First-principles data

derived from AMSET without the carriers' screening of phonons (r2SCAN's bands fitted to HSE06's, with spin-orbit coupling), and from the phonons' Boltzmann equation (r2SCAN) gives AuZnCuSiTe4 (I-4) (temperature: 600, bands: hse06, carriers: holes, doping: 19) a maximum p-type thermoelectric figure of merit at 600 K (κ_L scaled from 300 K) of 1.43.

derived from AMSET without the carriers' screening of phonons (r2SCAN's bands fitted to HSE06's, with spin-orbit coupling), and from the phonons' Boltzmann equation (r2SCAN+U) gives Cu3AgO2 (Cmce) (temperature: 300) a maximum p-type thermoelectric figure of merit at 600 K (κ_L scaled from 300 K) of 0.35.

derived from AMSET without the carriers' screening of phonons (r2SCAN's bands fitted to HSE06's, with spin-orbit coupling), and from the phonons' Boltzmann equation (r2SCAN+rVV10) gives HgAsP (Pna21) (temperature: 300) a maximum p-type thermoelectric figure of merit at 600 K (κ_L scaled from 300 K) of 1.65.

derived from AMSET without the carriers' screening of phonons (r2SCAN's bands fitted to HSE06's, with spin-orbit coupling), and from the phonons' Boltzmann equation (r2SCAN) predicts that CuHgZnGaTe4 (I-4) (temperature: 600, bands: hse06, carriers: holes, doping: 19) has a maximum p-type thermoelectric figure of merit at 600 K (κ_L scaled from 300 K) of 0.57.

derived from AMSET without the carriers' screening of phonons (r2SCAN's bands fitted to HSE06's, with spin-orbit coupling), and from the phonons' Boltzmann equation (r2SCAN) gives Cd5OS4 (I-4m2) a maximum p-type thermoelectric figure of merit at 600 K (κ_L scaled from 300 K) of 0.17.

derived from AMSET without the carriers' screening of phonons (r2SCAN's bands fitted to HSE06's, with spin-orbit coupling), and from the phonons' Boltzmann equation (r2SCAN+rVV10) gives Na2CuSb (Cmcm) (temperature: 300) a maximum p-type thermoelectric figure of merit at 600 K (κ_L scaled from 300 K) of 0.44.

derived from AMSET without the carriers' screening of phonons (r2SCAN's bands fitted to HSE06's, with spin-orbit coupling), and from the phonons' Boltzmann equation (r2SCAN) gives Sc2Lu2C3 (I213) (temperature: 600, bands: hse06, carriers: holes, doping: 19) a maximum p-type thermoelectric figure of merit at 600 K (κ_L scaled from 300 K) of 0.38.

derived from AMSET without the carriers' screening of phonons (r2SCAN's bands fitted to HSE06's, with spin-orbit coupling), and from the phonons' Boltzmann equation (r2SCAN) predicts that Cu2HgTiSe4 (P-42m) (temperature: 300) has a maximum p-type thermoelectric figure of merit at 600 K (κ_L scaled from 300 K) of 0.8.